DFT results

crystal  space group  theory  result
magnesium zinc selenide (MgZn5Se6)  #189  HSE  D_calc 4.886 g/cc; average nearest-neighbor distance 2.435 Å; a-axis lattice constant 7.339 Å; c-axis length 6.011 Å; average Zn-site bond length (5 nearest neighbors) 2.662 Å
TiIn intermetallic  #123  r²SCAN  D_calc 7.050 g/cc; average nearest-neighbor distance 2.941 Å; average In-site bond length (8 nearest neighbors) 2.941 Å